Computed values

r²SCAN predicts that cerium nickel boride (Ce2NiB10) (space group Pbam) has a lightness in the CIE L*a*b* color space of 71, a CIELAB a* of 2, a yellowness (b*) of 2 and a CIELAB chroma C* of 3.
r²SCAN gives CaAu7Ga2Sn2 intermetallic (space group Cmmm) a lightness in the CIE L*a*b* color space of 88, a CIELAB a* of 0.00, a yellowness (b*) of 0.00 and a CIELAB chroma C* of 1.
r²SCAN predicts that YMg3Ga2 intermetallic (space group Immm) has a lightness in the CIE L*a*b* color space of 83, a CIELAB a* of -2, a yellowness (b*) of 1 and a CIELAB chroma C* of 2.
r²SCAN predicts that La2AuGa7 (space group P4mm) has a lightness in the CIE L*a*b* color space of 82, a CIELAB a* of 2, a yellowness (b*) of -1 and a CIELAB chroma C* of 2.
r²SCAN predicts that calcium iridium phosphide (CaIrP) (space group P2_13) has a lightness in the CIE L*a*b* color space of 77, a CIELAB a* of -6, a yellowness (b*) of 0.00 and a CIELAB chroma C* of 6.
r²SCAN predicts that Hf2ZrIrCu2Al3 (space group Amm2) has a lightness in the CIE L*a*b* color space of 76, a CIELAB a* of 1, a yellowness (b*) of 4 and a CIELAB chroma C* of 4.
r²SCAN predicts that Zr5Ru4Au intermetallic (space group P4/mmm) has a lightness in the CIE L*a*b* color space of 76, a CIELAB a* of 1, a yellowness (b*) of 4 and a CIELAB chroma C* of 4.
r²SCAN gives MgAu6Zn8 intermetallic (space group R-3) a lightness in the CIE L*a*b* color space of 81, a CIELAB a* of 2, a yellowness (b*) of -3 and a CIELAB chroma C* of 3.
r²SCAN predicts that strontium platinum gallium arsenide (Sr2Pt4Ga3As) (space group P-4m2) has a lightness in the CIE L*a*b* color space of 83, a CIELAB a* of 0.00, a yellowness (b*) of 11 and a CIELAB chroma C* of 11.
r²SCAN gives Ru2InSi (space group P4/mmm) a lightness in the CIE L*a*b* color space of 73, a CIELAB a* of -3, a yellowness (b*) of -1 and a CIELAB chroma C* of 3.
r²SCAN predicts that Zr3Pd2CuZn3 intermetallic (space group P-62m) has a lightness in the CIE L*a*b* color space of 81, a CIELAB a* of -1, a yellowness (b*) of 5 and a CIELAB chroma C* of 5.
r²SCAN gives YMgNiPd (space group F-43m) a lightness in the CIE L*a*b* color space of 81, a CIELAB a* of 4, a yellowness (b*) of 7 and a CIELAB chroma C* of 8.